First-principles data

Compound; Symmetry; Method; Volume per atom [Å³ per atom]
Cd4SiAs4; P-421c, no. 114; r2SCAN+rVV10; 22.5
ZnGaNbW2O8; Cmc21, no. 36; hybrid DFT (HSE06); 11.0